DFT results

Q: What does DFT (PBEsol) give for substitutional As on the Sn site in GeSiCSn (R3m, #160) (1 out of 7)?
A: The density of states within about 0.4 eV of the Fermi energy is 0.153 states/eV per atom.

Q: What does DFT (PBE) give for substitutional Zr on the Ta site in TaWSi<sub>4</sub> (C2/m, #12) (1 out of 6)?
A: The density of states within about 0.4 eV of the Fermi energy is 0.255 states/eV per atom.

Q: What does r2SCAN+rVV10 give for substitutional Bi on the Mo site in TiNb<sub>2</sub>MoN<sub>4</sub> (P-6m2, #187) (1 out of 4)?
A: The density of states within about 0.4 eV of the Fermi energy is 0.508 states/eV per atom.

Task: estimate the r2SCAN+D3(BJ) result for Cl substituting for Te (site 1 of 3) in Hf2ZrSe3Te3 (P3m1) (8.33% Cl) (remark: doubtful).
Answer: density of states within about 0.4 eV of the Fermi energy 0.186 states/eV per atom

Q: What does PBE+D3 give for Rb<sub>2</sub>K<sub>3</sub>Ba<sub>3</sub> (Pmma, #51)?
A: The density of states within about 0.4 eV of the Fermi energy is 1.135 states/eV per atom.

Q: What does DFT (PBE) give for neutral antisite Rh on the Sc sublattice in perovskite-type ScRh<sub>3</sub>B (supercell of 40 atoms) (remark: doubtful)?
A: The density of states within about 0.4 eV of the Fermi energy is 0.791 states/eV per atom.

Task: estimate the DFT (PBE) result for a neutral N monovacancy (next to 2 Sn and 4 Ti) in Ti<sub>5</sub>SnN<sub>6</sub> (C2/m, #12) (supercell of 24 atoms).
Answer: density of states within about 0.4 eV of the Fermi energy 0.469 states/eV per atom

Q: What does DFT (r2SCAN) give for zirconium trichloride (P6<sub>3</sub>/mcm, #193) (remark: doubtful)?
A: The density of states within about 0.4 eV of the Fermi energy is 0.498 states/eV per atom.

Q: What does PBE+U give for O substituting for N (site 4 of 4) in WMoN2 (P3m1) (1 in 16)?
A: The density of states within about 0.4 eV of the Fermi energy is 0.380 states/eV per atom.

Task: estimate the DFT (PBE) result for a neutral Nb-on-Si antisite in NbSiC2 (R3m) (28-atom cell).
Answer: density of states within about 0.4 eV of the Fermi energy 0.401 states/eV per atom

Task: estimate the DFT (PBE) result for As substituting for S (site 1 of 4) in NaLiMn2S4 (Pmm2) (25% As) (remark: not the ground state).
Answer: density of states within about 0.4 eV of the Fermi energy 0.286 states/eV per atom, spin polarisation of the electronic states near the Fermi level 32.81 %, net magnetic moment of the simulation cell (spin only) 7.016 μB and largest atomic spin magnetic moment 3.499 μB

Task: estimate the DFT (r2SCAN) result for NiSi2 (Fm-3m) (remark: doubtful).
Answer: density of states within about 0.4 eV of the Fermi energy 0.238 states/eV per atom

Task: estimate the DFT (LDA) result for MoW2VS8 (Pmm2).
Answer: density of states within about 0.4 eV of the Fermi energy 0.233 states/eV per atom

Task: estimate the DFT (PBEsol) result for TaVN (P4/nmm, #129).
Answer: density of states within about 0.4 eV of the Fermi energy 0.484 states/eV per atom

Q: What does WC give for substitutional Nb on the Mo site in MoSiC<sub>2</sub> (P6<sub>3</sub>mc, #186) (12.5% Nb doping)?
A: The density of states within about 0.4 eV of the Fermi energy is 0.422 states/eV per atom.

Q: What does PBE+D3(BJ) give for AlB2-type magnesium diboride (P6/mmm, #191)?
A: The density of states within about 0.4 eV of the Fermi energy is 0.225 states/eV per atom.

Task: estimate the DFT (PBE) result for nickeline (NiAs) (P63/mmc).
Answer: density of states within about 0.4 eV of the Fermi energy 0.603 states/eV per atom

Q: What does DFT (r2SCAN) give for Al<sub>3</sub>Ag (Pm-3m, #221)?
A: The density of states within about 0.4 eV of the Fermi energy is 0.334 states/eV per atom.

Q: What does DFT (PBEsol) give for Ga substituting for Si (site 1 of 3) in Ti2GeSi3 (C222) (16.7% Ga)?
A: The density of states within about 0.4 eV of the Fermi energy is 0.448 states/eV per atom.

Task: estimate the DFT (PBE) result for a neutral Al monovacancy (next to 10 Al and 1 Ru) in RuCoAl<sub>12</sub> (Amm2, #38) (supercell of 28 atoms).
Answer: density of states within about 0.4 eV of the Fermi energy 0.308 states/eV per atom

Q: What does DFT (r2SCAN) give for a neutral Ru monovacancy in CsCl-type TiRu (supercell of 32 atoms)?
A: The density of states within about 0.4 eV of the Fermi energy is 0.336 states/eV per atom.

Q: What does PBE+D3(BJ) give for As (Cmce)?
A: The density of states within about 0.4 eV of the Fermi energy is 0.126 states/eV per atom.

Q: What does DFT (PBE) give for substitutional Ti on the Hf site in Hf<sub>2</sub>Au (I4/mmm, #139) (-0.75% biaxial strain in the (001) plane, 1/18 doping)?
A: The density of states within about 0.4 eV of the Fermi energy is 0.484 states/eV per atom.

Task: estimate the DFT (PBE) result for a neutral native Sb interstitial in Rb<sub>4</sub>FeSbCl<sub>12</sub> (P4/mmm, #123) (supercell of 36 atoms).
Answer: density of states within about 0.4 eV of the Fermi energy 0.211 states/eV per atom, spin polarisation of the electronic states near the Fermi level -2.28 %, net magnetic moment of the simulation cell (spin only) 9.542 μB and largest atomic spin magnetic moment 3.778 μB

Task: estimate the DFT (r2SCAN) result for a neutral native Cd interstitial in Ti<sub>2</sub>CdPb (I4/mmm, #139) (supercell of 32 atoms).
Answer: density of states within about 0.4 eV of the Fermi energy 0.810 states/eV per atom

Q: What does DFT (PBEsol) give for RhCoCuNi (Pmm2)?
A: The density of states within about 0.4 eV of the Fermi energy is 1.320 states/eV per atom, the spin polarisation of the electronic states near the Fermi level is -51.24 % and the largest atomic spin magnetic moment is 1.842 μB.

Task: estimate the DFT (r2SCAN) result for a neutral Pt monovacancy (11-fold site) in Ti<sub>3</sub>Pt<sub>2</sub>Pd<sub>3</sub>Si<sub>8</sub> (Pm, #6) (supercell of 32 atoms).
Answer: density of states within about 0.4 eV of the Fermi energy 0.472 states/eV per atom

Task: estimate the DFT (r2SCAN) result for a neutral Si vacancy in Cr3Si (Pm-3n) (32-atom cell).
Answer: density of states within about 0.4 eV of the Fermi energy 0.651 states/eV per atom

Q: What does revTPSS give for Hf<sub>4</sub>AgZnAl<sub>6</sub> (C2/m, #12)?
A: The density of states within about 0.4 eV of the Fermi energy is 0.556 states/eV per atom.

Task: estimate the DFT (PBEsol) result for CoAs (Pnma).
Answer: density of states within about 0.4 eV of the Fermi energy 0.560 states/eV per atom

Task: estimate the SCAN result for Sn substituting for Al (12-fold site) in La3Al11 (C2/m) (1 in 22).
Answer: density of states within about 0.4 eV of the Fermi energy 0.373 states/eV per atom

Q: What does DFT (PBEsol) give for neutral antisite Fe on the Pd sublattice in Fe<sub>4</sub>CoPdNi<sub>2</sub> (Amm2, #38) (supercell of 32 atoms)?
A: The density of states within about 0.4 eV of the Fermi energy is 1.077 states/eV per atom, the spin polarisation of the electronic states near the Fermi level is -45.47 %, the net magnetic moment of the simulation cell (spin only) is 56.37 μB and the largest atomic spin magnetic moment is 2.665 μB.